Simulation summary

## AlGa3O4 (C2, #5)
DFT (PBEsol) results
volume: 13 Å³ per atom

## HgZn2Te3 (Imm2)
DFT-LDA results
volume: 29 Å³ per atom

## Ba2NSbSr (P4/mmm, #123)
PET-OMat-S (machine-learned potential) results
volume: 32 Å³ per atom

## AuGa2Pt2 (P4/mbm, #127)
r²SCAN+D3(BJ)-ATM results
volume: 16 Å³ per atom

## Fe12PdPt3 (Im-3m, #229)
r2SCAN meta-GGA results
volume: 13 Å³ per atom

## Ga2GeSn5Ti4 (Cm, #8)
MACE-MPA-0 (machine-learned potential) results
volume: 19 Å³ per atom

## SbSc2Se (P-6m2, #187)
r2SCAN meta-GGA results
volume: 23 Å³ per atom

## C6GeSi3 (Cm, #8)
GFN1-xTB (tight binding) results
volume: 10 Å³ per atom